DFT results

Q: What does vdW-DF3-opt2 give for Sr₂GeO₄ (space group P2₁/m)?
A: The structural energy difference relative to the P21/c form is 71.20 meV per atom.

Q: What does SCAN+rVV10 give for anatase-type ZrO2 (space group I41/amd) (remark: doubtful: it includes the strain energy of another functional's geometry)?
A: The structural energy difference relative to the P21/c form is 71.76 meV per atom.